Simulation summary

band alignment (HSE06, as a correction to r2SCAN+U+rVV10) predicts that the (111) surface plane of cubic MgMo<sub>2</sub>O<sub>4</sub> in Fd-3m (remark: about 1.5 eV more on a face of like energy) has a hybrid-functional (HSE06) hole barrier ΔE<sub>v</sub> from GaAs for the most stable surface of -1.74 eV and a barrier height min(Φ<sub>e</sub>, Φ<sub>h</sub>) from GaAs at the HSE06 level of -1.74 eV.
band alignment (HSE06, as a correction to r2SCAN+rVV10) gives the (001) surface plane of monoclinic CaLaMgTaO<sub>6</sub> in P2<sub>1</sub> (against: GaAs) (remark: from the mean of two faces 0.7 eV apart; about 1.1 eV more on a face of like energy) a hybrid-functional (HSE06) hole barrier ΔE<sub>v</sub> from GaAs for the most stable surface of 1.22 eV and a barrier height min(Φ<sub>e</sub>, Φ<sub>h</sub>) from GaAs at the HSE06 level of 1.22 eV.